Calculated properties

When triclinic As7BiO12 [P1] is calculated with HSE06+D3(BJ) (remark: doubtful: it includes the strain energy of another functional's geometry), the E_f is -1.15 eV atom⁻¹. We ran MS1 on orthorhombic HfS8VZr2 [C222] and found that its net magnetization is 0.08 μ_B/atom. When tetragonal AlSc6Sn [P4/mmm] is calculated with GGA-PBEsol, the volume is 21.4 Å³/atom. When BaCa2NP [P4/mmm] is calculated with SevenNet-l3i5 (machine-learned potential), the E_f is -0.83 eV atom⁻¹. When triclinic C16H2Br2F10N4 [P-1] (at p = 2 GPa) is calculated with AM05 (remark: doubtful), the electron band mass is 8.75 m0. When trigonal Br2F4Pb3 [P-3m1] is calculated with HSE, the volume is 24.3 Å³/atom. When tetragonal Ba2HfSe4 [I4/mmm] is calculated with r²SCAN (remark: doubtful), the reciprocal of the direction-averaged inverse hole effective mass is 0.761 m0. We ran GGA-PBEsol on tetragonal Fe6GeIn [P4/mmm] (+3% shear, axes [110] and [001]) and found that its net magnetization is 1.68 μ_B/atom. We ran PET-OMat-S (machine-learned potential) on rhombohedral Ir3Zn2 [R-3m] and found that its elastic stiffness constant C44 is 65.33 GPa, its VRH Poisson's ratio is 0.313, its polycrystalline longitudinal sound velocity is 4.627 km s⁻¹, its aggregate shear-wave velocity VS is 2.412 km s⁻¹ and its θD from elastic constants is 331.0 K. When galena (lead monosulfide) (-0.5% equibiaxial strain in (110)) is calculated with AM05, the strain energy per atom is 0.430 meV per atom and the mean biaxial stress (tension positive) is -0.535 GPa. We ran PET-OMAD-S (machine-learned potential) on stannite-type Ag2GeSe4Zn and found that its volume is 24.2 Å³/atom. We ran DD-r2SCANH on cubic Ba2MgO6Se [Fm-3m] and found that its photon energy at which the absorption coefficient reaches 10 μm⁻¹ is 5.338 eV, its optical reflectivity at a wavelength of 589 nm is 10.10 %, its index of refraction at 589 nm is 1.932, its k (589 nm) is 0.000, its index of refraction at 193 nm is 1.996 and its k (193 nm) is 0.160. When monoclinic C5H11NO2 [P2_1/c] (at p = 2 GPa) is calculated with LDA (remark: doubtful), the reciprocal of the direction-averaged inverse hole effective mass is 3.468 m0. We ran HSE on tetragonal Dy2S2Te [I4/mmm] (same cell size and shape as Ce2S2Te) and found that its highest spin magnetic moment among all atomic sites is 4.929 μ_B. When tetragonal AgAuCu2 [P4/mmm] is calculated with r²SCAN (remark: without LO-TO splitting), the highest phonon wavenumber at q = 0 (without LO–TO splitting) is 197 cm^-1. When ZnIn2SnP4 [Amm2] is calculated with HSE, the volume is 24.2 Å³/atom. We ran WC on hexagonal GeInP [P6_3mc] and found that its near-Fermi-level density of states (DOS, window half-width ≈ 0.2 eV) is 0.390 states/eV per atom. When LaSmRh4Si4 [Cmmm] (+0.5% biaxial strain in the (010) plane) is calculated with CHGNet 0.3.0 (machine-learned potential), the volume is 17.3 Å³/atom. When tetragonal BaGeIn4Si2 [P4/mmm] (same cell size and shape as BaMg4GeSi2) is calculated with SevenNet-0 (machine-learned potential), the elastic stiffness constant C44 is 2.79 GPa, the VRH Poisson's ratio is 0.479, the polycrystalline longitudinal sound velocity is 3.670 km s⁻¹, the aggregate shear-wave velocity VS is 0.732 km s⁻¹ and the θD from elastic constants is 87.13 K. We ran GGA-PBEsol on orthorhombic Co2CuNiSn2 [Immm] and found that its calculated density is 9.411 g/cc, its average nearest-neighbor distance ⟨dNN⟩ is 2.485 Å, its cell parameter a is 3.606 Å, its cell parameter along the b axis is 3.777 Å, its lattice parameter c is 12.37 Å and its average of the 9 shortest interatomic distances from the Co site is 2.551 Å. We ran r²SCAN on tetragonal AlCu3Pt4 [I4/mmm] (+2% equibiaxial strain in (001)) and found that its volume is 13.7 Å³/atom. We ran r²SCAN on monoclinic AuCu3Pd [C2/c] (+4.5% shear, axes [010] and [100]) and found that its average nearest-neighbor distance ⟨dNN⟩ is 2.554 Å, its minimum distance from Cu to its nearest neighbors is 2.491 Å and its largest Cu–ligand distance in the first coordination shell is 2.819 Å. When orthorhombic RhSbTe [Pmn2_1] is calculated with WC, the calculated bandgap is 0.00 eV. When rhombohedral La2STe2 [R-3m] (-1.5% equibiaxial strain in (0001)) is calculated with HSE06+D3, the calculated bandgap is 1.58 eV. We ran GGA-PBEsol on tetragonal Ba8C10LaY [P4] and found that its volume is 22.4 Å³/atom. We ran SevenNet-l3i5 (machine-learned potential) on tetragonal F5Rb2Ti [P4/mmm] and found that its volume is 20.7 Å³/atom. When trigonal In6PbSr2 [P-3m1] is calculated with GGA-PBEsol, the elastic stiffness constant C33 is 59.69 GPa, the elastic stiffness constant C44 is 15.39 GPa, the VRH Poisson's ratio is 0.336, the polycrystalline longitudinal sound velocity is 2.954 km s⁻¹, the aggregate shear-wave velocity VS is 1.468 km s⁻¹ and the θD from elastic constants is 160.4 K. We ran r²SCAN on Cd5Zn2Se2Te5 [R3m] (+1.6% uniaxial strain along [0001]) and found that its cell parameter a is 4.436 Å, its lattice parameter c is 78.15 Å, its calculated density is 5.569 g/cc, its average nearest-neighbor distance ⟨dNN⟩ is 2.711 Å, its minimum distance from Se to its nearest neighbors is 2.643 Å and its largest Se–ligand distance in the first coordination shell is 2.701 Å. We ran mBEEF on rhombohedral Fe7Re6 [R-3m] and found that its near-Fermi-level density of states (DOS, window half-width ≈ 0.4 eV) is 0.927 states/eV per atom, its degree of spin polarisation around EF is -1.64 % and its highest spin magnetic moment among all atomic sites is 1.615 μ_B. When monoclinic Al4CuIrNi4 [Cm] (+1.5% equibiaxial strain in (100)) is calculated with GGA-PBEsol, the largest Cu–ligand distance in the first coordination shell is 2.728 Å and the strain along the (100) plane normal is -1.477 %. When tetragonal La-326 [I4/mmm] is calculated with GGA-PBEsol, the E_f is -2.57 eV atom⁻¹. We ran PET-MAD-S 1.6 (machine-learned potential) on rhombohedral CdLaPS [R-3m] and found that its volume is 25.2 Å³/atom.